Simulation summary

B1 tantalum(IV) carbide(110) surface (15.7-Å-thick slab) was studied in r2SCAN+rVV10 (remark: doubtful: it includes the strain energy of another functional's geometry), where its surface energy per unit area equals 3.70 J m-2. Measurements on TaC (phase not stated) find a mean surface energy of 1.29 J/m² (1373 K).
The (100) surface of tetragonal WO3 (space group P4/ncc) (13.4 Å film) was studied in GGA-PBE, where its surface energy per unit area equals 0.79 J m-2.
Within GGA-PBEsol, Cd₂ZnS₃(100) surface (space group C2, monoclinic) (12.0-Å-thick slab) is found to have a surface energy per unit area of 0.46 J m-2.
The (001) surface of HfZrN2 (space group I41/amd) (4.5 Å film) was studied in GGA-PBE (remark: doubtful: it includes the strain energy of another functional's geometry), where its surface energy per unit area equals 1.43 J m-2.
The (100) surface of ZrO2 (space group Pca21) (8.0 Å film) was studied in GGA-PBE, where its surface energy per unit area equals 1.08 J m-2. As measured, ZrO2 (monoclinic, P21/c) has a mean surface energy of 2.9 J/m² (surface enthalpy, hydrated surface, averaged over facets, calorimetry on nanoparticles).
GaAlTeO₆(100) surface (space group P4̄2₁m, tetragonal) (6.9-Å-thick slab) was studied in r²SCAN, where its surface energy per unit area equals 1.53 J m-2.
ordered In₀.₅Al₀.₅P₀.₂₅As₀.₇₅(010) surface (space group Cm, monoclinic) (8.2-Å-thick slab) was studied in PET-MAD-S 1.6 (machine-learned potential), where its surface energy per unit area equals 0.66 J m-2.
Within GGA-PBEsol, Ge₂SiC(112̄0) surface (space group P3m1, trigonal) (3.6-Å-thick slab) (remark: doubtful: it includes the strain energy of another functional's geometry) is found to have a surface energy per unit area of 0.64 J m-2.